At the HSE06 on r2SCAN geometries level, an O vacancy (charge +1; the missing O was bonded to 1 Ga and 2 Zn; nearest metals Zn at 1.5 Å, Zn at 1.8 Å, Ga at 2.9 Å, Zn at 3.0 Å and Zn at 3.5 Å) in amorphous gallium zinc oxide with an atomic Ga:Zn ratio of 1:5 (remark: not checked against measurements; a learned potential made the glass; it may ionize in a larger cell; this form is never the stable one in HSE06) shows a root-mean-square width of the entire electron spin resonance spectrum arising from indium, gallium and hydrogen hyperfine interactions of 7.4 mT, a root-mean-square width of the entire electron spin resonance spectrum arising from indium, gallium and hydrogen hyperfine interactions (neglecting the nucleus that broadens it most) of 2.9 mT and a PR_spin (fraction of cell, ≈150 atoms) of 0.044.

At the r2SCAN+rVV10 level, 1L-NbOCl2 in the NbOI2-type phase (at +4% strain along the metal-oxygen chain axis with the other axis held, uniform polarization reversal at fixed lattice) (remark: not checked against measurements) shows a switching barrier of 185.75 meV per 8-atom cell.